- CsRbNa2Be2F8 in #143: PBEsol+D3(BJ) (remark: doubtful) harmonic average of the effective mass of holes over crystal directions 6.682 m_e
- BiSbSe2Te in P2/m: PBE+D3(BJ) harmonic average of the effective mass of holes over crystal directions 0.126 m_e
- InGaAlN3 in Cm: DFT (PBEsol) harmonic average of the effective mass of holes over crystal directions 0.492 m_e
- ZrSiC2 in #186: GLLB-SC harmonic average of the effective mass of holes over crystal directions 0.910 m_e
- 1T-SnSe2 in #164, two-dimensional (2D) nanosheet, number of layers: 2: PBE+D3(BJ) harmonic average of the effective mass of holes over crystal directions 0.329 m_e
- SnGeSe2 in Pmc21: rev-vdW-DF2 harmonic average of the effective mass of holes over crystal directions 0.389 m_e
- r-BN in R3m, sheet, 5 layers: LDA (VWN) harmonic average of the effective mass of holes over crystal directions 1.104 m_e
- barium strontium cadmium oxide Ba2Sr3CdO6 in #25: PBE+D3 (remark: doubtful) harmonic average of the effective mass of holes over crystal directions 0.901 m_e
- aluminum chloride AlCl3 in #12, two-dimensional (2D) nanosheet, number of layers: 2: optB88-vdW harmonic average of the effective mass of holes over crystal directions 1.867 m_e
- InScGaAlO6 in R3: DFT-LDA (remark: doubtful) harmonic average of the effective mass of holes over crystal directions 2.037 m_e
- Cd2ZnTe3 in Pm: DFT (PBEsol) harmonic average of the effective mass of holes over crystal directions 0.160 m_e
- tungsten sulfide WS2 in #194, two-dimensional (2D) nanosheet, number of layers: 2: DFT-LDA harmonic average of the effective mass of holes over crystal directions 0.893 m_e
- BaSrO2 in P4/mmm: r2SCAN meta-GGA harmonic average of the effective mass of holes over crystal directions 0.910 m_e
- LaScTaNbO8 in C2: DFT-LDA (remark: doubtful) harmonic average of the effective mass of holes over crystal directions 2.095 m_e
- MgCdZn2Sn2O8 in Pm: mBJ (remark: doubtful) harmonic average of the effective mass of holes over crystal directions 2.403 m_e
- zirconium hafnium oxide ZrHf3O8 in #21: DFT (PBE) (remark: doubtful) harmonic average of the effective mass of holes over crystal directions 1.649 m_e
- H4MgCdO4 in #12, two-dimensional (2D) nanosheet, 1-layer: PBE+D3(BJ) (remark: doubtful) harmonic average of the effective mass of holes over crystal directions 1.197 m_e
- Al2SeS, two-dimensional (2D) nanosheet: DFT-LDA (remark: doubtful) harmonic average of the effective mass of holes over crystal directions 2.894 m_e
- Sn4Si3GeO16 in #25: DFT-LDA harmonic average of the effective mass of holes over crystal directions 1.443 m_e
- In2SnSiO7 in #8: LAK (remark: doubtful) harmonic average of the effective mass of holes over crystal directions 2.132 m_e
- Sn2S3Se in #12, two-dimensional (2D) nanosheet, 1-layer: DFT-LDA harmonic average of the effective mass of holes over crystal directions 0.382 m_e
- NaAlSSe in R3m: DFT (PBE) (remark: doubtful) harmonic average of the effective mass of holes over crystal directions 0.475 m_e
- Mg2SnSiN4 in #82: PBE+D3 harmonic average of the effective mass of holes over crystal directions 1.066 m_e
- AlInPSb in Cm: DFT (PBE) harmonic average of the effective mass of holes over crystal directions 0.123 m_e, isotropic shear modulus μ (Hill approximation) 29.78 GPa, polycrystalline Young's modulus (Hill) 75.46 GPa, frequency of the highest optical mode at Γ in the computed cell 398.2 cm^-1, energy of mixing ΔE_mix (reference states: In2PSb and Al2PSb, both in space group Cm) 18.87 meV per atom, ν (Hill average) 0.267